formula; space group; system; theory; remark; result
dissociation of adsorbed Ni(CO)4 into adsorbed Ni(CO)3 and CO on the Al/Ni-terminated NiAl(110) surface bearing 5.3 CH3 per nm²; -; in-plane cell area 0.94 nm²; rev-vdW-DF2; this method missed its lab check on clean surfaces' barriers; activation energy from the adsorbed reactant 0.17 eV
amorphous In-Ga oxide (In:Ga = 3:1); -; "In atom (neighbours O at 2.12, 2.17, 2.18, 2.21, 2.22 and 2.32 Å; nearest metal In at 3.27 Å; 5.33 Å from the defect) at an O vacancy holding one H (charge 0; as H on metal; the missing O was bonded to 2 In and 1 Ga; nearest metals In at 2.0 Å, Ga at 2.2 Å, Ga at 2.9 Å, In at 3.3 Å and In at 3.6 Å)"; HSE06 on r²SCAN geometries; "not checked against measurements; a learned potential made the glass; it may ionize in a larger cell; this method's Ga and In couplings were 30 to 70% too small in two measured radicals; the isotropic part lacks core polarization; this form is never the stable one in HSE06"; "isotropic hyperfine parameter a for In-115 257 MHz; ¹¹⁵In HFCC (smallest-magnitude principal component) 254 MHz; principal hyperfine parameter Aii of ¹¹⁵In (second largest in magnitude) 254 MHz; principal hyperfine parameter Aii of ¹¹⁵In (largest in magnitude) 263 MHz"
C; Fd-3m, no. 227; pair made of a C vacancy and an interstitial H atom (V_C–H_i), spin state with total moment 0 μB for defect charge +1 and 1 μB for defect charge 0; HISS; "may be a broken-symmetry spin state; such values missed their lab check"; "lattice relaxation energy in charge state +1, starting from the relaxed structure of charge state 0 0.17 eV; Huang–Rhys S of the final charge state +1 after a vertical transition at the geometry of charge state 0 1.6; effective phonon frequency ħΩ for charge state +1 in the +1/0 configuration coordinate diagram 106 meV; lattice relaxation energy in charge state 0, starting from the relaxed structure of charge state +1 0.20 eV; Huang–Rhys S of the final charge state 0 after a vertical transition at the geometry of charge state +1 1.7; effective phonon frequency ħΩ for charge state 0 in the +1/0 configuration coordinate diagram 115 meV"
polar o-phase (Pca21) ZrO2 (111) film with 6 layers of metal ions and vacuum on both sides; -; polar axis c, with 1 × (OH⁻ added on the positive face and H⁺ added on the negative face), doped with 1 Al for Zr and 1 interstitial H per 46 Å² cell, dopants in the middle layers; r²SCAN+rVV10; not checked against measurements; "mean change on doping in the bond vectors of cation layer 1, counted from the polarization's positive face 0.02 angstrom; mean change on doping in the bond vectors of cation layer 2, counted from the polarization's positive face 0.04 angstrom; mean change on doping in the bond vectors of cation layer 3, counted from the polarization's positive face 0.12 angstrom; mean change on doping in the bond vectors of cation layer 4, counted from the polarization's positive face 0.25 angstrom; mean change on doping in the bond vectors of cation layer 5, counted from the polarization's positive face 0.07 angstrom; mean change on doping in the bond vectors of cation layer 6, counted from the polarization's positive face 0.01 angstrom"
Hf(MeCp)(CH3) adsorbed on Hf/N-terminated HfN(100); -; -; optB88-vdW//rev-vdW-DF2; the same calculation in rev-vdW-DF2 missed its lab check; formation energy w.r.t. Hf(s) + CH4(g) + H2(g) 4.63 eV
CoSi2(111) with an Si-Co-Si surface trilayer, originally bare, with an adsorbed O density of 24.6 atoms nm⁻²; -; removal of one surface atom as CoO(g), surface area of 1.10 nm² per cell; RPBE//r²SCAN+rVV10; "not checked against measurements; a rebuilt layer, which a real surface needn't reach; an upper bound; the slab may be too thin"; E_rem, lowest value among the sites found, any ligands sourced from the surface 6.82 eV
gaseous SI2; -; name: sulfur diiodide; G0W0@ωB97X-D3(BJ)//ωB97X-D3(BJ); -; vertical ionization energy from occupied level 7 (counted from the HOMO, degenerate levels as one) 19.7 eV
first-order saddle point on the gas-phase protolysis pathway from NbH2F3 + H2 to NbH3F2 + HF; -; on the singlet potential energy surface; ωB97X-D3(BJ); -; "absolute frequency of the imaginary mode 800 cm^-1; Nb–H bond length (additional bond between the reactants) 2.02 angstrom; Mayer bond order for the additional inter-reactant Nb-H bond 0.20; Hirshfeld fragment charge (first reactant) -0.03 e"
tetragonal SrTiO3; I4/mcm, no. 140; W-on-Ti substitution (W_Ti), charge +1, spin 1/2, about C1 symmetry, nucleus: Ti with 6 O at 1.88 to 2.03 Å, 3.95 Å from the atom with the most spin; PBEsol on HSE06 geometries; "not checked against measurements; some of the distortion may be the host's own"; quadrupole coupling constant eQV_zz/h for titanium-47 -2.95 MHz
Ru; P63/mmc, no. 194; (0001) cleavage with Co replacing Ru atoms at the fracture plane, Γ_Co = 7.9 nm⁻² (1 per 2 primitive 2D cells), cell charge q = 0, cleaved between atomic planes spaced by 2.13 Å; PBEsol on rescaled r²SCAN geometries; "not checked against measurements; may be of another magnetic state"; Griffith work of fracture after relaxation (both fracture surfaces together) 5.86 J/m^2
V_O near the SiO2/Si(001) interface, model 2; -; within non-crystalline SiO2, 5.2 Å from interface no. 1; r2SCAN meta-GGA; "one site in one model; one charge is only metastable; the same calculation in HSE06 missed its lab check"; "Et − Ev (+2/0), Si -0.87 eV; Et − Ev (+1/0), Si -1.92 eV"
diamond-cubic Ge; -; pair made of Bi at a substitutional site and S at a substitutional site (Bi_Ge–S_Ge), at the measured lattice, charge 0, spin 1/2, about Cs symmetry, nucleus: Ge with 4 Ge at 2.45 Å, 6.22 Å from the atom with the most spin; r²SCAN on HSE06 geometries; "this charge is never the stable one; sensitive to the k-mesh; the isotropic part lacks core polarization"; "isotropic ⁷³Ge hyperfine constant -8.72 MHz; b(⁷³Ge) (hyperfine tensor with A∥ = a + 2b) -0.32 MHz"